r2SCAN+rVV10 predicts that the band of the bend of OH bonded to Ga and W (the higher in wavenumber of 2 such; one mode per cell) at the reacting site before the step O-H* + O-WF5* → (O)2WF4* + HF (earlier: WF6 binds at O-H and loses F as HF) on a-InGaZnO<sub>4</sub> (6.9 OH/nm²) (1.2 nm² supercell) (remark: such values missed their lab check in r2SCAN+rVV10; one small patch, and a learned potential made the glass) has a harmonic wavenumber of 941 cm-1 and a harmonic vibrational frequency upon H-to-D isotopic substitution of 746 cm-1.
rev-vdW-DF2 with HSE06 band edges predicts that a Ge substitutional on S in B1 lead sulphide (μ<sub>i</sub> = μ<sub>i</sub>(pure element) for every species) (remark: a lower state may be missing; not checked against measurements) has a midgap formation energy of 2.58 eV and a stable charge state q at midgap E<sub>F</sub> of -2 e.
harmonic transition-state theory on r2SCAN+rVV10//rev-vdW-DF2 gives MoCl<sub>4</sub>* + H* → MoCl<sub>3</sub>* + HCl* on Si-terminated Mo<sub>5</sub>Si<sub>3</sub>(110) (remark: the same calculation in rev-vdW-DF2 missed its lab check on barriers; a bond is so stretched that an adsorbate may be little more than its pieces; the barrier may be far too high, as the path may not begin at the reactant's lowest pose; the path may not begin at the reactant's pose; only an estimate, as no saddle converged; further bonds break past the saddle) a log10 of the forward rate coefficient in s⁻¹ per surface site at 200 °C, for unit coverages of the reactants of -10.4, a log10 of the forward rate coefficient in s⁻¹ per surface site at 300 °C, for unit coverages of the reactants of -6.2 and a log10 of the forward rate coefficient in s⁻¹ per surface site at 400 °C, for unit coverages of the reactants of -3.2.
HSE06 on r2SCAN geometries gives an In atom (neighbours O at 2.06, 2.11, 2.15, 2.37 and 2.57 Å; H at 1.85 Å; nearest metal Ga at 3.28 Å; 1.85 Å from the defect) at interstitial H (charge -1; as H on metal; nearest metals In at 1.9 Å, In at 1.9 Å, Ga at 2.6 Å, In at 3.2 Å and Ga at 3.3 Å) in amorphous In-Ga oxide (In:Ga = 2:1) (remark: such values missed their lab check, which had only other elements; a learned potential made the glass; usually not the lowest form at this charge; includes a lasting rearrangement of the glass) a ¹¹⁵In quadrupole coupling C_Q (eQV_zz/h) of 294 MHz and an asymmetry parameter of the nuclear quadrupole interaction of 0.75.